When a Pca2_1 HfO2 (001) slab in vacuum (6 cation layers) (polar axis c, 1×2 cell, with 2 × (OH⁻ added on the positive face and H⁺ added on the negative face), doped with 1 Ta for Hf and 1 N for O per 52 Å² cell, dopants in the outermost cation layer at the polarization's negative face) is calculated with one-shot HSE06 on r2SCAN+rVV10 orbitals and geometries (remark: the same calculation in r2SCAN+rVV10 missed its lab check; includes a lasting rearrangement of the host), the segregation energy from the film's middle (negative if favorable) is -1.239 eV per Ta.
When an O atom (bonded to 2 Ga and 1 Zn at 1.83 to 1.93 Å) in low-density a-InGaZnO4 (ρ = 5.53 g/cm³) (quenched structure 1, no defects) is calculated with HSE06 on r2SCAN geometries (remark: such values missed their lab check; a learned potential made the glass), the ¹⁷O C_Q is 5.73 MHz.
When the added Cu atom (originally bonded to 3 Cu) carrying 2 tfac (tfac = trifluoroacetylacetonate) on Cu(111) with an adatom (1.37 nm² cell) is calculated with r2SCAN+rVV10 (remark: a state may be metastable; crowded by its periodic images), the q_Bader(Cu) is 0.67 e, the summed ligand Bader charge is -1.46 e, the outward atomic displacement of Cu is 0.09 Å, the length of the shortest bond between Cu and a surface atom is 2.39 Å and the CN of Cu to the surface (remaining bonds, excluding ligands) is 3.
We ran PBEsol + non-self-consistent spin-orbit coupling on rescaled r2SCAN geometries on a free-standing 3.02 nm thick (0001) film of MoP (P-6m2) (19 atomic layers, both faces P-terminated, 300 K, current along [1-100]) (remark: not checked against measurements) and found that its ballistic conductance per width G/W at -0.2 eV relative to the Fermi level is 20.1 G₀/nm, its ballistic conductance per width G/W at -0.1 eV relative to the Fermi level is 20.6 G₀/nm, its ballistic conductance per width G/W at +0.1 eV relative to the Fermi level is 22.9 G₀/nm and its ballistic conductance per width G/W at +0.2 eV relative to the Fermi level is 22.1 G₀/nm.
When an isolated pair of neutral Cu and I atoms (lowest electronic state found, relative to the separate atoms) is calculated with scalar-relativistic r2SCAN (remark: not checked against measurements), the interaction energy ΔE_int at 0.7 Å is 717.5 eV, the interaction energy ΔE_int at 0.8 Å is 435.3 eV, the interaction energy ΔE_int at 0.9 Å is 262.5 eV, the interaction energy ΔE_int at 1 Å is 158.7 eV, the interaction energy ΔE_int at 1.1 Å is 97.14 eV and the interaction energy ΔE_int at 1.2 Å is 60.15 eV.
When Zr_i in diamond cubic Si (Fd-3m) (charge 0, spin 1, about C3v symmetry, nucleus: Zr with 10 Si at 2.48 to 2.83 Å, part of the defect and with the most spin) is calculated with DD-PBE0 on HSE06 geometries (remark: not checked against measurements; the ground state is unsure; not fully relaxed), the quadrupolar coupling constant of ⁹¹Zr is 9.10 MHz.
When a Si dangling bond (backed by three Si, a centre of the Pb family) near the interface of SiO2 on strained Si0.75Ge0.25(110), lattice-matched in-plane to Si (0.7 Å into the Si0.75Ge0.25 from interface 2, total charge 0, reaction: Si• + H2 → Si-H + H) is calculated with hybrid DFT (HSE06) (remark: one path at one site in one model; the released atom ends up bonded, not free; this method missed its lab check), the energy of the initial state with respect to the neutral dangling bond plus free H2 is 0.52 eV, the ETS − E(DB⁰) − E(H2, gas) is 1.50 eV, the energy change from the isolated neutral dangling bond and gaseous H2 to the final state is 0.93 eV and the asymptotic reaction energy (separated reactants to separated products) is 1.18 eV.
We ran HSE06 on r2SCAN geometries on one extra Cu atom in porous carbon-doped silicon oxide (SiCOH) with two methyl groups for each three Si (averaged over cells with only the lowest-energy site of each counted) (remark: not checked against measurements; the glass is a bond-switching model) and found that its (+2/+1) level relative to the valence band maximum is 0.40 eV and its (+1/-1) level relative to the valence band maximum is 4.89 eV.
We ran r2SCAN+rVV10 on a Pca2_1 ZrO2 (001) slab in vacuum (6 cation layers) (polarization axis c, +1.5% applied biaxial strain, adsorbate-free, faces identified by their as-cleaved polarity) (remark: not checked against measurements; the film left that phase as it relaxed, and what it became depends on the search) and found that its distance between cation planes 1 and 2, counting from the positively polarised side is 2.237 Å, its distance between cation planes 2 and 3, counting from the positively polarised side is 2.823 Å, its distance between cation planes 3 and 4, counting from the positively polarised side is 2.280 Å, its distance between cation planes 4 and 5, counting from the positively polarised side is 2.823 Å and its distance between cation planes 5 and 6, counting from the positively polarised side is 2.237 Å.
When the reactant complex of the gas-phase reaction Al(CH3CH(CH3)O)(CH3)2 + cyclo[CH2SiH2CH2SiH2] → Al(CH2SiH2CH2SiH2OCH(CH3)2)(CH3)2 (singlet; second reactant: a molecular model of a carbosilane ring of two Si; surface modeled: a low-k organosilicate) is calculated with ωB97M-V//ωB97X-D3(BJ) (remark: not checked against measurements), the relative enthalpy ΔH at 298 K (isolated reactants taken as zero) is -28.1 kJ/mol.
When the reaction [C11H19O2]* + Ru(tmm)(CO)3 → [C11H19O2]Ru(tmm)(CO)2* + CO (Ru(tmm)(CO)3 = tricarbonyl(trimethylenemethane)ruthenium) at a full inhibitor layer of 2,2,6,6-tetramethyl-3,5-heptanedione (enol) (bound by Hthd + NH2* → C11H19O2* + NH3; 1.7 per nm²), less one molecule per cell, on amorphous Si3N4 with 4.3 NH2 and 4.3 NH per nm² (1.16 nm² cell, gas at 10 Pa) is calculated with transition-state theory on r2SCAN+rVV10 (remark: not checked against measurements; an unconfirmed saddle; its edge-sharing tetrahedra may be unusually reactive; one patch of a glass that a learned potential made; the reference layer relaxed to a lower form; the slab has a lower form; with estimated vibrations), the base-10 logarithm of the per-site net rate in s⁻¹ at 150 °C, assuming no competing reactions is -19.0, the base-10 logarithm of the per-site net rate in s⁻¹ at 250 °C, assuming no competing reactions is -15.4 and the base-10 logarithm of the per-site net rate in s⁻¹ at 350 °C, assuming no competing reactions is -12.9.
When the gas-phase reaction Al(nPr)3 → Al(nPr)2 + nPr is calculated with PBE0-D3(BJ) (remark: not checked against measurements), the BDE at 298 K is 310.2 kJ/mol and the reaction entropy at 298 K and 1 bar is 213 J/(mol K).